compound, symmetry, case, functional, remark, result
scandium tantalum niobium carbide Sc3TaNb2C6, C2/m, "neutral Nb antisite on the Sc site (Nb_Sc) (site 2 of 2), 36-atom host supercell", PBEsol, -, N(E) within ~0.4 eV of E_F 0.198 states/eV per atom
intermetallic SrAl12, I4/mmm, "neutral vacant Sr site (Vac_Sr), Al-rich limit, 52-atom supercell", rev-vdW-DF2, doubtful: it includes the strain energy of another functional's geometry, E_f 1.49 eV
CuSiO3, Pmma, "Sb replacing Cu (Sb_Cu), substituted fraction x = 1/8", r2SCAN+rVV10, not the ground state, net spin magnetisation per cell 6 μ_B; largest local spin magnetic moment μ_spin 0.683 μ_B
Sc4Rh2CoPd, R-3m, "(10-10) surface, 5.2 Å film", r²SCAN, -, mean NN distance 2.563 Å; vertical distance between the film's topmost and bottommost nuclei 3.874 Å; shortest interatomic distance d_min 2.468 Å
scandium hafnium boride ScHf2B6, P-31m, "neutral Sc antisite on the Hf site (Sc_Hf), 27-atom host supercell", LDA, doubtful, N(E) within ~0.4 eV of E_F 0.211 states/eV per atom
HfSnSSe3, -, "neutral vacant Se site (Vac_Se) (site 2 of 3) in a sheet, 24-atom host supercell", MS1, -, calculated largest E_g near the Fermi energy 1.052 eV; calculated energy gap between occupied and unoccupied states 1.052 eV
LiRaFeF6, P312, "(11-20) surface, 10.6 Å film", HSE06, -, calculated band gap E_g 4.99 eV
intermetallic Ti5Pt3, P63/mcm, "neutral vacant Ti site (Vac_Ti) (8-fold site), 32-atom host supercell", PBEsol, -, N(E) within ~0.4 eV of E_F 1.183 states/eV per atom
YCu3O4, Pm-3n, -, AM05+U, -, N(E) within ~0.4 eV of E_F 0.364 states/eV per atom
barium zirconium tantalum oxide Ba3Zr2TaO9, P-3m1, "neutral vacant O site (Vac_O) (next to 2 Zr), 30-atom host supercell", PBEsol, -, N(E) within ~0.4 eV of E_F 0.250 states/eV per atom
SrPdSi3, I4mm, "(100) surface, 10.7 Å film", HSE06, -, calculated band gap E_g 0.00 eV
intermetallic SrCaMg2Ag4, Pmm2, -, PET-OMat-S (machine-learned potential), -, atomic volume 25.0 Å³ per atom